Computed values

[HSE06 ΔSCF on r²SCAN+rVV10 geometries] adsorbate-free wurtzite-type ZnO(101̄0), In atom (in C2H6In; bonded to 2 C, and to 2 O of the surface) of the adsorbed product of the step InMe3 → InMe2* + Me*, surface coverage 0.75 nm⁻² (remark: its lab check passed, but had no case like this; its calibration, in a metal, may not carry over; the product may have lower forms): In 3d5/2 binding energy (referenced to the vacuum level of the adsorbate-free surface, calibrated to one measured line) = 449.96 eV
[r²SCAN ΔSCF on r²SCAN+rVV10 geometries] hydroxylated bixbyite In₂O₃(111) surface with 3.4 bridging OH groups per nm², surface In atom (bonded to 5 O; 1.5 Å below the adsorbate-free surface's top heavy atom) beside the adsorbed product of the step O-InMe2* + H2O → O-InMe(OH)* + CH4 (earlier: InMe3 binds at O-H and loses Me as CH4), surface coverage 0.56 nm⁻² (remark: its lab check passed, but had no case like this; its calibration, in a metal, may not carry over; the product may have lower forms): In 3d5/2 binding energy (referenced to the vacuum level of the adsorbate-free surface, calibrated to one measured line) = 448.75 eV
[HSE06 ΔSCF on r²SCAN+rVV10 geometries] clean (110)-oriented InP surface, surface In atom (bonded to 3 P, and to In of the adsorbate; level with the adsorbate-free surface's top heavy atom) beside reacted InMe3 (split into C2H6In (on In and P) and CH3 (on P)), surface coverage 0.68 nm⁻² (remark: its lab check passed, but had no case like this; its calibration, in a metal, may not carry over; other products may be lower): In 3d5/2 binding energy (referenced to the vacuum level of the adsorbate-free surface, calibrated to one measured line) = 448.64 eV
[PBEsol ΔSCF on r²SCAN+rVV10 geometries] hydroxylated (0001) surface of α-Al₂O₃ with a bridging OH density of 15.3 nm⁻², In atom (bonded to 3 N, and to O of the surface) of intact adsorbed In(NMe2)3, surface coverage 0.73 nm⁻² (remark: its lab check passed, but had no case like this; its calibration, in a metal, may not carry over): In 3d5/2 binding energy (referenced to the vacuum level of the adsorbate-free surface, calibrated to one measured line) = 449.02 eV